Calculated properties

Sn2V2Te5 [P-3m1], on the lattice of Ge2V2Te5 by LDA -> electronic density of states near the Fermi level (within about 0.2 eV) 0.816 states/eV per atom, spin polarisation near the Fermi level 92.22 %, maximum atom-resolved spin moment 2.574 Bohr magnetons
tetragonal BaTaPO2 [P4/mmm, tetragonal] by r2SCAN -> electronic density of states near the Fermi level (within about 0.2 eV) 0.159 states/eV per atom
TaWAs2 [Pmm2], -3.6% biaxial strain in the (100) plane by r²SCAN+SOC -> electronic density of states near the Fermi level (within about 0.2 eV) 0.365 states/eV per atom, avg. Fermi velocity vF 4.286 10⁵ m/s
cubic VP (vanadium phosphide) [Fm-3m, cubic] by PBE (remark: doubtful) -> electronic density of states near the Fermi level (within about 0.2 eV) 1.107 states/eV per atom, avg. Fermi velocity vF 3.981 10⁵ m/s
hexagonal AgGa3 [P6_3/mmc, hexagonal] by r2SCAN (remark: doubtful) -> electronic density of states near the Fermi level (within about 0.2 eV) 0.336 states/eV per atom
TiSSe, free-standing 2D crystal by PBE -> electronic density of states near the Fermi level (within about 0.2 eV) 0.261 states/eV per atom, mean in-plane stiffness (2D Young's modulus) 66.90 N/m
rhombohedral Fe2O3 (iron(III) oxide) [R-3c, rhombohedral], ε_biax = -4.5% in the (0001) plane by WC -> electronic density of states near the Fermi level (within about 0.2 eV) 0.706 states/eV per atom, spin polarisation near the Fermi level -98.71 %, maximum atom-resolved spin moment 0.897 Bohr magnetons [lab value: unstrained Fe2O3 (α, R-3c): ordered moment = 4.9 μB (for Fe, 4.2 K)]
MgNiZn [Imma], -0.75% uniaxial strain along [100] by PBEsol -> electronic density of states near the Fermi level (within about 0.2 eV) 0.432 states/eV per atom, strain energy 0.376 meV atom⁻¹, uniaxial stress (tension positive) -1.123 GPa